Simulation summary

Compound & Space group & Theory & Remark & Net moment [μB/atom] \\
\hline
tetragonal ordered Mg0.5Cd0.5Se & No. 115 & DFT-HSE06 & - & 0.00 \\
orthorhombic C2LaNaO6 & No. 26 & r²SCAN+rVV10 & - & 0.00 \\
monoclinic Ga11Nb18Sn & No. 5 & DFT-r2SCAN & - & 0.00 \\
orthorhombic BaPd2Sb & No. 62 & DFT-r2SCAN & - & 0.00 \\
monoclinic Ca2INaO6 & No. 14 & r²SCAN+rVV10 & - & 0.00 \\
orthorhombic Ni3Rh3Ta2 & No. 38 & DFT-r2SCAN & the magnetic order is undecided & 0.04 \\
monoclinic Bi5Pt2 & No. 15 & r²SCAN+rVV10 & - & 0.00 \\
tetragonal Ru2Sn3 & No. 121 & DFT-r2SCAN & - & 0.00 \\
tetragonal AlCuOTe & No. 129 & DFT-HSE06 & - & 0.00 \\
trigonal AsO72Ta15Zn32 & No. 143 & DFT-r2SCAN & - & 0.00 \\
trigonal Ge2K2O7Si2 & No. 164 & DFT-r2SCAN & - & 0.00 \\
Nb4NiSn2 & I4/mcm & DFT-r2SCAN & - & 0.00 \\
CuZr2S4 & Fd-3m & r²SCAN+rVV10 & - & 0.00 \\
monoclinic O7Si2Ti2 & No. 12 & r²SCAN+U & - & 0.00 \\
hexagonal NbReSi & No. 189 & DFT-r2SCAN & - & 0.00 \\
triclinic lithium aluminum molybdate & No. 2 & r²SCAN+rVV10 & - & 0.00 \\
tetragonal barium tetrafluorostannate & - & rev-vdW-DF2 & - & 0.00 \\
monoclinic tungsten pentoxide & No. 10 & DFT-r2SCAN & - & 0.00 \\
rhombohedral Ga3S6Sc & No. 148 & DFT-r2SCAN & - & 0.00 \\
tetragonal In2Mg6N & No. 123 & DFT-r2SCAN & - & 0.00 \\
tetragonal BePr2Sb4 & No. 115 & DFT-r2SCAN & 4f moments left out & 0.00 \\
CeB4 & P4/mbm & DFT-r2SCAN & - & 0.05 \\
triclinic Cr8Cu7MnO32 & No. 2 & r²SCANh & - & 0.21 \\
YAG garnet & - & DFT-HSE06 & - & 0.00 \\